Simulation summary

r²SCAN+rVV10 gives the hexagonal GaN(112̄0)/rhombohedral Ga₂O₃(011̄2) interface an ideal work of separation of 3.05 J/m2, a shortest interatomic distance across the interface of 1.91 angstrom and a dipole potential step across the interface of -0.0561 eV.

r²SCAN+rVV10 gives the CrB-type TaB(111)/orthorhombic NbB(111) interface an ideal work of separation of 7.12 J/m2, a shortest interatomic distance across the interface of 1.89 angstrom and a CPD of 0.190 eV.

r²SCAN+rVV10 predicts that Pnma CaTiO3(001) on P21/c LaTaO4(001), fit 2 has an ideal work of separation of 1.31 J/m2, a shortest interatomic distance across the interface of 2.13 angstrom and a dipole potential step across the interface of -0.137 eV.

r²SCAN+rVV10 gives P42/mnm CrO2(100) on Fdd2 Y3Ge5(001) an ideal work of separation of 2.67 J/m2, a shortest interatomic distance across the interface of 1.82 angstrom and a CPD of 2.07 eV.

r²SCAN+rVV10 predicts that Fm-3m NaF(100) on Imma SiB3(100) has an ideal work of separation of 0.507 J/m2, a shortest interatomic distance across the interface of 1.48 angstrom and a dipole potential step across the interface of -2.52 eV.

r²SCAN+rVV10 gives P63/mmc InGaO3(10-12) on F-43m CdTe(110) an ideal work of separation of 0.649 J/m2, a shortest interatomic distance across the interface of 2.18 angstrom and a dipole potential step across the interface of 0.829 eV.

r²SCAN+rVV10 gives the fcc Cu(100)/face-centered cubic Pt(100) interface an ideal work of separation of 4.16 J/m2, a shortest interatomic distance across the interface of 2.44 angstrom and a CPD of -1.26 eV.

r²SCAN+rVV10 predicts that the cubic ZnFe₂O₄(100)/cubic CoCr₂O₄(100) interface has an ideal work of separation of 5.02 J/m2, a shortest interatomic distance across the interface of 1.94 angstrom and a dipole potential step across the interface of 0.297 eV.

r²SCAN+rVV10 gives the hexagonal CaAgAs(0001)/orthorhombic Cu₃AsS₄(010) interface an ideal work of separation of 1.03 J/m2, a shortest interatomic distance across the interface of 2.39 angstrom and a dipole potential step across the interface of -2.43 eV.

r²SCAN+rVV10 predicts that the SnSe(100) (Pnma)/wurtzite-stannite Cu₂CdSiS₄(010) interface has an ideal work of separation of 0.325 J/m2, a shortest interatomic distance across the interface of 2.49 angstrom and a dipole potential step across the interface of -0.341 eV.

r²SCAN+rVV10 predicts that Pnnm CuSe2(010) on R-3c InF3(01-12) (remark: this method failed a lab check: work of separation) has an ideal work of separation of 0.508 J/m2.

r²SCAN+rVV10 gives the hexagonal InN(0001)A/cubic HfO₂(111) interface an ideal work of separation of 0.954 J/m2, a shortest interatomic distance across the interface of 1.49 angstrom and a dipole potential step across the interface of 0.689 eV.